Simulation summary

[PET-OMat-S (machine-learned potential)] delta′-Ti2N in I41/amd, P substituting for N, 1 in 10: substitutional energy = 3.30 eV
[SevenNet-0 (machine-learned potential)] ordered Sn₀.₅Si₀.₅O₂ in No. 4, F at the O position (site 3 of 8), 1 in 16: substitutional energy = 0.31 eV
[MACE-MPA-0 (machine-learned potential)] Sn₂SiGe₃ in No. 156, Al at the Sn position (next to 4 Sn), 1 in 12: substitutional energy = -0.10 eV
[PBE] Ni2In3 in P-3m1, Sn substituting for In (6-fold site), 1 in 18: substitutional energy = -0.05 eV
[SevenNet-l3i5 (machine-learned potential)] ordered Mg₀.₆Zn₀.₄O in No. 166, N at the O position (site 3 of 3), 1 in 20: substitutional energy = 4.31 eV
[PET-MAD-S 1.6 (machine-learned potential)] AlNi₄La in No. 187, In at the Al position, 1 in 6: substitutional energy = 1.06 eV
[PBE] SnSi4C5 in P3m1, P substituting for C (site 3 of 5), 1 in 20 (remark: doubtful: it includes the strain energy of another functional's geometry): substitutional energy = 1.58 eV
[rev-vdW-DF2] NbWTe4 in P-6m2, Sc substituting for Nb, 1 in 4: substitutional energy = -0.66 eV
[r²SCAN] AlPt₂Ti₂P in No. 160, Au at the Pt position (next to 1 Al, 3 P and 4 Ti), 1 in 8: substitutional energy = 2.54 eV
[SevenNet-l3i5+D3(BJ) (machine-learned potential)] Mo2SSe3 in P3m1, P substituting for S (site 2 of 2), 1 in 6: substitutional energy = 0.85 eV
[PET-OMAD-S+D3(BJ) (machine-learned potential)] SnO2 in Cmmm, Sb substituting for Sn (site 2 of 2), under +1% of biaxial strain in the (110) plane, 1 in 8: substitutional energy = 1.58 eV
[PET-OMat-S+D3(BJ) (machine-learned potential)] ordered Al₀.₇₅Ga₀.₂₅N in No. 221, Mg at the Ga position, 1 in 4: substitutional energy = -0.93 eV